Relaxed structures from a DFT study of interstitial Cu at the threading edge (a-type) dislocation in ZnO (P63mc)

They can include metastable forms and reference structures, such as a clean host or a free molecule. Learned potentials proposed many of the starting structures, and made any amorphous part.

The defect in the dipole's cell (CuO340Zn340), relaxed in r2SCAN:
681
Lattice="27.3351 0 0 1.646 28.0585 -0.0001 0 0 10.4225" pbc="T T T"
Zn 21.335 14.087 -0.001
Zn 19.847 17.041 0.013
Zn 18.581 20.211 0.012
Zn 15.547 20.379 0.001
Zn 22.939 25.499 0.015
Zn 19.537 25.566 0.008
Zn 26.397 25.656 0.009
Zn 21.423 19.702 0.106
O 24.17 19.722 1.839
O 3.383 8.839 1.945
O 11.999 8.884 1.946
O 6.226 9.237 1.931
O 9.163 9.261 1.928
O 25.972 11.389 1.95
O 1.654 11.64 1.946
O 4.599 11.965 1.939
O 10.778 11.998 1.939
O 7.684 12.118 1.943
O 24.398 14.158 1.943
O 27.401 14.435 1.942
O 3.043 14.736 1.949
O 22.837 16.882 1.924
O 25.84 17.19 1.932
O 25.164 23.074 1.906
O 19.611 0.17 1.989
O 22.984 0.18 1.988
O 16.216 0.29 1.983
O 26.442 0.337 1.976
O 2.559 0.517 1.975
O 12.787 0.494 1.979
O 5.987 0.673 1.98
O 9.373 0.667 1.982
O 17.943 2.931 1.977
O 21.303 2.885 1.976
O 24.681 2.924 1.975
O 0.781 3.069 1.971
O 14.55 3.069 1.975
O 4.237 3.276 1.976
O 11.117 3.288 1.979
O 7.682 3.474 1.992
O 19.652 5.64 1.969
O 22.977 5.627 1.968
O 16.322 5.729 1.968
O 26.326 5.695 1.966
O 2.392 5.861 1.964
O 12.951 5.898 1.967
O 5.851 6.164 1.978
O 9.501 6.197 1.98
O 21.328 8.43 1.961
O 18.153 8.503 1.961
O 24.514 8.461 1.958
O 27.664 8.6 1.953
O 15.031 8.668 1.958
O 19.785 11.304 1.958
O 22.887 11.269 1.955
O 16.733 11.49 1.959
O 13.725 11.713 1.952
O 21.331 14.094 1.952
O 18.316 14.306 1.96
O 15.32 14.55 1.956
O 12.328 14.78 1.951
O 6.116 14.907 1.951
O 9.249 14.919 1.952
O 19.874 17.104 1.969
O 16.905 17.386 1.964
O 1.476 17.526 1.956
O 13.889 17.585 1.96
O 4.547 17.696 1.957
O 10.811 17.718 1.959
O 7.678 17.758 1.958
O 21.429 19.909 1.987
O 18.571 20.219 1.977
O 27.135 20.315 1.967
O 15.54 20.383 1.966
O 2.91 20.465 1.961
O 6.074 20.544 1.961
O 12.431 20.497 1.963
O 9.263 20.555 1.962
O 20.906 22.796 1.961
O 17.571 23.022 1.966
O 28.398 23.133 1.951
O 4.352 23.246 1.963
O 14.26 23.182 1.97
O 7.654 23.298 1.967
O 10.956 23.277 1.969
O 22.935 25.464 2.02
O 19.516 25.571 2.002
O 26.429 25.683 1.998
O 2.543 25.847 1.976
O 16.083 25.78 1.982
O 12.686 25.949 1.977
O 5.949 25.98 1.974
O 9.32 26.016 1.975
Cu 24.427 21.467 2.102
Zn 19.611 2.058 2.598
Zn 22.998 2.071 2.597
Zn 16.213 2.176 2.596
Zn 26.434 2.218 2.594
Zn 2.555 2.4 2.592
Zn 12.784 2.38 2.594
Zn 6.001 2.565 2.594
Zn 9.361 2.56 2.595
Zn 17.966 4.806 2.595
Zn 21.311 4.759 2.596
Zn 24.666 4.801 2.593
Zn 0.727 4.941 2.591
Zn 14.6 4.943 2.592
Zn 4.176 5.146 2.593
Zn 11.173 5.161 2.594
Zn 7.681 5.377 2.597
Zn 19.719 7.502 2.6
Zn 22.93 7.49 2.598
Zn 16.54 7.582 2.598
Zn 26.131 7.552 2.595
Zn 1.94 7.682 2.592
Zn 13.434 7.717 2.593
Zn 4.964 7.877 2.59
Zn 10.427 7.903 2.589
Zn 21.326 10.282 2.601
Zn 24.469 10.312 2.597
Zn 18.198 10.354 2.602
Zn 27.568 10.449 2.592
Zn 15.145 10.52 2.596
Zn 3.25 10.684 2.584
Zn 12.141 10.731 2.584
Zn 6.186 11.063 2.599
Zn 9.2 11.085 2.598
Zn 19.756 13.141 2.604
Zn 22.888 13.108 2.599
Zn 25.994 13.23 2.59
Zn 16.726 13.339 2.598
Zn 1.665 13.487 2.586
Zn 13.734 13.566 2.589
Zn 4.639 13.802 2.595
Zn 10.743 13.834 2.596
Zn 7.687 13.95 2.603
Zn 21.291 15.911 2.605
Zn 24.442 15.985 2.583
Zn 18.278 16.144 2.608
Zn 27.443 16.27 2.59
Zn 15.315 16.403 2.597
Zn 3.076 16.581 2.596
Zn 12.303 16.626 2.598
Zn 6.134 16.751 2.601
Zn 9.233 16.763 2.602
Zn 19.852 18.919 2.646
Zn 25.83 18.999 2.605
Zn 16.978 19.239 2.605
Zn 1.425 19.378 2.591
Zn 13.945 19.438 2.6
Zn 4.519 19.548 2.598
Zn 7.673 19.612 2.598
Zn 10.83 19.572 2.599
Zn 19.135 22.02 2.599
Zn 15.872 22.223 2.592
Zn 26.856 22.175 2.61
Zn 2.74 22.321 2.589
Zn 6.017 22.407 2.591
Zn 9.301 22.418 2.593
Zn 12.585 22.354 2.592
Zn 21.187 24.668 2.609
Zn 24.725 24.837 2.616
Zn 17.74 24.885 2.601
Zn 28.2 24.998 2.586
Zn 4.28 25.117 2.59
Zn 10.987 25.147 2.594
Zn 14.342 25.052 2.594
Zn 7.643 25.169 2.593
Zn 22.941 27.385 2.604
Zn 19.527 27.463 2.603
Zn 26.401 27.565 2.595
Zn 2.523 27.727 2.593
Zn 16.097 27.663 2.597
Zn 12.686 27.832 2.594
Zn 5.955 27.862 2.592
Zn 9.325 27.895 2.596
Zn 22.787 18.639 2.661
Zn 7.703 8.381 2.768
Zn 22.062 21.546 2.838
O 4.955 7.879 4.545
O 10.445 7.9 4.544
O 3.253 10.69 4.55
O 6.208 11.012 4.546
O 9.181 11.036 4.545
O 24.45 15.999 4.539
O 19.615 2.066 4.587
O 22.999 2.083 4.585
O 16.217 2.186 4.585
O 26.428 2.234 4.581
O 2.55 2.416 4.582
O 12.786 2.392 4.584
O 5.994 2.564 4.588
O 9.364 2.557 4.589
O 17.971 4.817 4.576
O 21.312 4.772 4.576
O 24.663 4.818 4.573
O 0.722 4.959 4.572
O 14.604 4.955 4.575
O 4.175 5.163 4.579
O 11.17 5.175 4.582
O 7.677 5.335 4.598
O 19.722 7.51 4.566
O 22.929 7.501 4.565
O 16.547 7.586 4.563
O 26.128 7.562 4.56
O 1.936 7.69 4.553
O 13.443 7.716 4.555
O 7.711 8.065 4.603
O 21.326 10.288 4.564
O 24.472 10.318 4.56
O 18.197 10.354 4.564
O 15.142 10.514 4.561
O 27.573 10.451 4.555
O 12.136 10.73 4.551
O 19.754 13.145 4.564
O 22.891 13.116 4.56
O 26.003 13.236 4.552
O 16.719 13.332 4.563
O 1.664 13.498 4.554
O 13.723 13.558 4.559
O 4.653 13.782 4.553
O 10.728 13.814 4.554
O 7.687 13.926 4.555
O 21.297 15.924 4.557
O 18.287 16.145 4.569
O 27.405 16.316 4.558
O 15.316 16.395 4.566
O 3.074 16.572 4.561
O 12.296 16.614 4.564
O 6.134 16.739 4.562
O 9.228 16.751 4.563
O 22.828 18.692 4.576
O 19.928 18.933 4.587
O 25.687 19.141 4.556
O 17.017 19.232 4.575
O 1.386 19.373 4.562
O 13.96 19.428 4.573
O 4.504 19.541 4.569
O 7.668 19.607 4.569
O 10.833 19.564 4.57
O 19.258 21.996 4.611
O 26.702 22.142 4.596
O 15.908 22.216 4.59
O 2.691 22.312 4.58
O 6 22.406 4.576
O 9.298 22.418 4.576
O 12.595 22.352 4.58
O 21.208 24.622 4.618
O 24.721 24.753 4.612
O 17.758 24.872 4.599
O 28.184 24.975 4.586
O 4.267 25.117 4.581
O 14.35 25.054 4.586
O 7.638 25.175 4.58
O 10.988 25.153 4.581
O 22.949 27.372 4.601
O 19.538 27.46 4.599
O 26.39 27.562 4.59
O 2.513 27.736 4.584
O 16.103 27.669 4.589
O 12.69 27.838 4.585
O 5.947 27.87 4.583
O 9.323 27.902 4.584
O 22.505 21.503 4.703
Zn 5.894 6.196 5.148
Zn 9.451 6.236 5.144
Zn 19.614 0.189 5.211
Zn 22.982 0.207 5.209
Zn 16.217 0.308 5.206
Zn 26.44 0.363 5.206
Zn 2.558 0.539 5.199
Zn 12.787 0.512 5.201
Zn 5.985 0.682 5.199
Zn 9.374 0.674 5.199
Zn 17.941 2.947 5.199
Zn 21.303 2.904 5.203
Zn 24.681 2.947 5.197
Zn 0.782 3.092 5.194
Zn 14.547 3.086 5.194
Zn 4.241 3.297 5.191
Zn 11.112 3.307 5.191
Zn 7.682 3.454 5.194
Zn 19.65 5.647 5.195
Zn 22.978 5.637 5.194
Zn 16.315 5.732 5.186
Zn 26.332 5.705 5.185
Zn 2.409 5.87 5.169
Zn 12.932 5.902 5.168
Zn 21.328 8.429 5.201
Zn 18.154 8.497 5.2
Zn 24.514 8.46 5.197
Zn 27.664 8.594 5.193
Zn 15.035 8.655 5.195
Zn 3.375 8.836 5.189
Zn 12.013 8.877 5.19
Zn 6.247 9.191 5.202
Zn 9.156 9.218 5.199
Zn 19.781 11.296 5.209
Zn 22.891 11.264 5.206
Zn 25.979 11.385 5.198
Zn 16.726 11.477 5.202
Zn 1.656 11.64 5.191
Zn 13.721 11.701 5.195
Zn 4.615 11.941 5.192
Zn 10.767 11.975 5.193
Zn 7.686 12.099 5.203
Zn 21.33 14.087 5.215
Zn 24.411 14.158 5.2
Zn 18.302 14.292 5.207
Zn 15.305 14.537 5.2
Zn 27.403 14.453 5.192
Zn 3.059 14.72 5.197
Zn 12.314 14.765 5.2
Zn 6.123 14.895 5.204
Zn 9.245 14.908 5.204
Zn 22.854 16.872 5.216
Zn 19.87 17.082 5.223
Zn 25.802 17.263 5.188
Zn 16.894 17.376 5.211
Zn 1.484 17.516 5.205
Zn 13.88 17.573 5.208
Zn 4.552 17.687 5.208
Zn 10.806 17.712 5.208
Zn 7.678 17.754 5.208
Zn 24.084 20.056 5.206
Zn 18.58 20.212 5.236
Zn 27.129 20.295 5.217
Zn 15.551 20.375 5.217
Zn 2.898 20.455 5.213
Zn 6.07 20.544 5.208
Zn 12.436 20.495 5.211
Zn 9.263 20.557 5.209
Zn 17.621 23.011 5.237
Zn 28.359 23.127 5.24
Zn 14.277 23.186 5.212
Zn 4.333 23.251 5.21
Zn 7.649 23.307 5.205
Zn 10.961 23.285 5.206
Zn 22.926 25.483 5.221
Zn 19.523 25.579 5.217
Zn 26.435 25.705 5.211
Zn 16.089 25.792 5.209
Zn 2.537 25.863 5.204
Zn 5.946 25.994 5.201
Zn 9.32 26.027 5.202
Zn 12.689 25.961 5.203
Zn 21.433 19.867 5.343
Zn 21.016 22.781 5.329
Zn 25.145 23.028 5.356
O 6.224 9.237 7.142
O 9.163 9.261 7.139
O 25.798 17.276 7.149
O 24.123 20.119 7.144
O 19.615 0.17 7.201
O 22.991 0.177 7.199
O 16.223 0.281 7.196
O 26.426 0.311 7.193
O 2.549 0.504 7.188
O 12.793 0.485 7.192
O 5.983 0.667 7.192
O 9.374 0.662 7.194
O 17.943 2.93 7.188
O 21.306 2.882 7.189
O 24.683 2.922 7.185
O 0.775 3.059 7.185
O 14.552 3.065 7.187
O 4.233 3.27 7.189
O 11.118 3.284 7.191
O 7.681 3.47 7.204
O 19.653 5.64 7.181
O 22.979 5.627 7.18
O 16.323 5.729 7.18
O 26.327 5.696 7.177
O 2.389 5.859 7.176
O 12.952 5.896 7.179
O 5.849 6.162 7.19
O 9.502 6.194 7.192
O 21.329 8.434 7.173
O 18.154 8.506 7.173
O 24.514 8.465 7.17
O 27.663 8.605 7.165
O 15.032 8.668 7.169
O 3.38 8.842 7.158
O 11.999 8.884 7.158
O 19.788 11.312 7.171
O 22.889 11.277 7.167
O 25.97 11.399 7.162
O 16.734 11.492 7.17
O 1.648 11.653 7.159
O 13.725 11.714 7.163
O 4.597 11.966 7.151
O 10.777 11.998 7.151
O 7.683 12.119 7.155
O 21.338 14.115 7.167
O 24.397 14.181 7.156
O 18.318 14.311 7.17
O 27.387 14.469 7.159
O 15.32 14.552 7.169
O 3.04 14.74 7.16
O 12.327 14.781 7.163
O 6.114 14.908 7.163
O 9.248 14.92 7.164
O 22.852 16.921 7.157
O 19.883 17.113 7.178
O 16.907 17.389 7.178
O 1.467 17.537 7.168
O 13.891 17.586 7.172
O 4.54 17.698 7.17
O 10.811 17.72 7.17
O 7.675 17.759 7.17
O 18.599 20.216 7.192
O 27.117 20.315 7.167
O 15.561 20.378 7.179
O 2.885 20.459 7.175
O 6.063 20.542 7.174
O 12.439 20.495 7.175
O 9.262 20.554 7.175
O 24.814 22.848 7.228
O 17.673 22.981 7.218
O 28.266 23.08 7.206
O 4.306 23.229 7.186
O 14.292 23.169 7.191
O 7.642 23.292 7.182
O 10.962 23.272 7.184
O 22.938 25.482 7.211
O 19.545 25.552 7.21
O 26.39 25.62 7.193
O 2.516 25.819 7.189
O 16.103 25.761 7.196
O 12.694 25.941 7.19
O 5.938 25.969 7.186
O 9.318 26.01 7.188
O 21.455 20.011 7.26
O 21.14 22.759 7.297
Zn 22.838 18.735 7.74
Zn 22.849 21.64 7.741
Zn 19.612 2.057 7.809
Zn 23.003 2.066 7.809
Zn 16.215 2.169 7.807
Zn 26.428 2.2 7.806
Zn 2.551 2.39 7.804
Zn 12.786 2.373 7.805
Zn 5.999 2.561 7.805
Zn 9.361 2.556 7.806
Zn 17.967 4.805 7.806
Zn 21.313 4.758 7.807
Zn 24.667 4.799 7.805
Zn 0.724 4.934 7.802
Zn 14.601 4.941 7.803
Zn 4.173 5.142 7.804
Zn 11.174 5.158 7.805
Zn 7.681 5.375 7.808
Zn 19.72 7.503 7.811
Zn 22.931 7.492 7.809
Zn 16.541 7.583 7.809
Zn 26.131 7.553 7.806
Zn 1.938 7.682 7.803
Zn 13.434 7.716 7.804
Zn 4.962 7.877 7.801
Zn 10.426 7.902 7.8
Zn 21.328 10.286 7.812
Zn 24.469 10.317 7.808
Zn 18.201 10.358 7.812
Zn 15.147 10.521 7.806
Zn 27.566 10.455 7.803
Zn 3.243 10.69 7.794
Zn 12.14 10.732 7.795
Zn 6.184 11.064 7.811
Zn 9.199 11.086 7.809
Zn 22.891 13.119 7.808
Zn 19.763 13.152 7.813
Zn 25.991 13.242 7.799
Zn 16.73 13.342 7.807
Zn 1.649 13.505 7.795
Zn 13.735 13.567 7.801
Zn 4.633 13.804 7.807
Zn 10.742 13.835 7.807
Zn 7.685 13.951 7.814
Zn 21.305 15.937 7.821
Zn 24.449 16.008 7.801
Zn 18.29 16.154 7.811
Zn 27.401 16.321 7.793
Zn 15.319 16.406 7.809
Zn 3.063 16.586 7.808
Zn 12.304 16.628 7.809
Zn 6.128 16.753 7.812
Zn 9.231 16.766 7.813
Zn 19.937 18.943 7.831
Zn 25.698 19.128 7.769
Zn 17.012 19.242 7.821
Zn 1.384 19.386 7.816
Zn 13.961 19.441 7.81
Zn 4.501 19.553 7.808
Zn 7.667 19.615 7.809
Zn 10.834 19.575 7.809
Zn 19.331 21.966 7.809
Zn 26.601 22.115 7.797
Zn 15.93 22.216 7.798
Zn 2.663 22.313 7.801
Zn 5.992 22.406 7.802
Zn 9.298 22.418 7.803
Zn 12.602 22.354 7.802
Zn 21.225 24.659 7.839
Zn 24.688 24.741 7.808
Zn 17.768 24.861 7.811
Zn 14.353 25.044 7.806
Zn 28.17 24.96 7.811
Zn 4.265 25.105 7.803
Zn 10.989 25.144 7.806
Zn 7.638 25.165 7.805
Zn 19.537 27.448 7.813
Zn 22.948 27.382 7.817
Zn 26.385 27.514 7.813
Zn 16.104 27.649 7.808
Zn 2.513 27.705 7.805
Zn 12.689 27.825 7.806
Zn 5.95 27.854 7.804
Zn 9.324 27.891 7.807
Zn 7.702 8.382 7.98
O 22.819 18.712 9.696
O 25.701 19.118 9.738
O 19.613 2.069 9.798
O 23.002 2.082 9.797
O 16.217 2.183 9.795
O 26.427 2.224 9.791
O 2.549 2.413 9.792
O 12.787 2.389 9.795
O 5.993 2.563 9.798
O 9.364 2.556 9.799
O 17.97 4.817 9.787
O 21.313 4.771 9.787
O 24.665 4.816 9.785
O 0.721 4.955 9.783
O 14.604 4.954 9.786
O 4.175 5.161 9.79
O 11.17 5.174 9.793
O 7.676 5.334 9.809
O 19.722 7.509 9.777
O 22.929 7.5 9.776
O 16.547 7.585 9.773
O 26.128 7.561 9.771
O 1.935 7.688 9.763
O 13.442 7.714 9.766
O 4.955 7.878 9.756
O 10.445 7.899 9.755
O 7.711 8.065 9.814
O 21.327 10.287 9.775
O 24.472 10.318 9.771
O 18.197 10.353 9.775
O 15.14 10.511 9.771
O 27.572 10.451 9.766
O 3.254 10.689 9.76
O 12.134 10.73 9.762
O 6.208 11.011 9.758
O 9.18 11.036 9.756
O 19.757 13.145 9.773
O 22.893 13.115 9.768
O 26.001 13.236 9.761
O 16.713 13.325 9.773
O 1.665 13.495 9.762
O 13.721 13.557 9.77
O 4.652 13.782 9.765
O 10.727 13.814 9.765
O 7.686 13.927 9.766
O 21.304 15.928 9.773
O 24.449 16.003 9.756
O 18.268 16.126 9.775
O 27.408 16.31 9.76
O 15.31 16.394 9.778
O 3.072 16.573 9.773
O 12.293 16.614 9.775
O 6.132 16.74 9.773
O 9.226 16.752 9.774
O 19.882 18.888 9.788
O 17.011 19.233 9.793
O 1.375 19.378 9.789
O 13.958 19.429 9.783
O 4.497 19.545 9.78
O 7.665 19.609 9.78
O 10.831 19.566 9.78
O 23.053 21.785 9.799
O 19.333 21.965 9.824
O 26.611 22.127 9.79
O 15.926 22.214 9.796
O 2.661 22.317 9.789
O 5.991 22.408 9.785
O 9.297 22.419 9.786
O 12.6 22.353 9.789
O 21.232 24.625 9.849
O 24.699 24.765 9.805
O 17.772 24.868 9.808
O 28.167 24.976 9.802
O 4.261 25.118 9.791
O 14.355 25.054 9.796
O 7.636 25.175 9.79
O 10.989 25.153 9.792
O 22.947 27.384 9.817
O 19.54 27.451 9.809
O 26.386 27.534 9.803
O 2.511 27.728 9.793
O 16.106 27.664 9.799
O 12.691 27.836 9.796
O 5.946 27.868 9.793
O 9.323 27.901 9.795
Zn 24.093 20.064 10.277
Zn 24.803 22.88 10.298
Zn 19.609 0.192 10.42
Zn 22.99 0.204 10.417
Zn 16.22 0.302 10.413
Zn 26.431 0.346 10.408
Zn 2.554 0.534 10.408
Zn 12.789 0.508 10.41
Zn 5.984 0.68 10.409
Zn 9.375 0.673 10.41
Zn 17.94 2.948 10.411
Zn 21.304 2.902 10.411
Zn 24.684 2.946 10.408
Zn 0.779 3.087 10.402
Zn 14.548 3.084 10.405
Zn 4.239 3.295 10.401
Zn 11.113 3.306 10.401
Zn 7.682 3.453 10.404
Zn 19.651 5.646 10.405
Zn 22.979 5.636 10.404
Zn 16.315 5.732 10.397
Zn 26.333 5.704 10.395
Zn 2.408 5.868 10.379
Zn 12.932 5.9 10.379
Zn 5.893 6.195 10.358
Zn 9.451 6.235 10.355
Zn 21.328 8.428 10.411
Zn 18.154 8.496 10.41
Zn 24.514 8.459 10.408
Zn 27.663 8.594 10.403
Zn 15.035 8.653 10.406
Zn 3.374 8.835 10.398
Zn 12.013 8.876 10.4
Zn 6.246 9.19 10.413
Zn 9.156 9.218 10.41
Zn 19.782 11.296 10.418
Zn 22.891 11.265 10.416
Zn 25.979 11.386 10.409
Zn 16.723 11.472 10.413
Zn 1.656 11.639 10.4
Zn 13.72 11.7 10.405
Zn 4.614 11.941 10.403
Zn 10.766 11.975 10.404
Zn 7.686 12.1 10.413
Zn 24.41 14.161 10.412
Zn 18.296 14.278 10.419
Zn 15.304 14.536 10.409
Zn 27.403 14.452 10.397
Zn 3.057 14.721 10.407
Zn 12.313 14.765 10.411
Zn 6.122 14.897 10.413
Zn 9.244 14.909 10.414
Zn 22.862 16.902 10.405
Zn 25.812 17.265 10.391
Zn 16.889 17.374 10.417
Zn 1.478 17.516 10.412
Zn 13.877 17.575 10.418
Zn 4.549 17.691 10.416
Zn 10.804 17.713 10.418
Zn 7.676 17.756 10.418
Zn 27.105 20.308 10.416
Zn 2.891 20.464 10.417
Zn 6.065 20.547 10.417
Zn 12.434 20.497 10.42
Zn 9.261 20.559 10.418
Zn 21.154 22.72 10.386
Zn 17.662 22.997 10.403
Zn 28.274 23.102 10.391
Zn 4.312 23.248 10.408
Zn 14.289 23.183 10.413
Zn 7.643 23.306 10.412
Zn 10.963 23.285 10.413
Zn 16.098 25.785 10.417
Zn 2.524 25.852 10.414
Zn 5.941 25.991 10.411
Zn 9.319 26.026 10.412
Zn 12.692 25.958 10.413
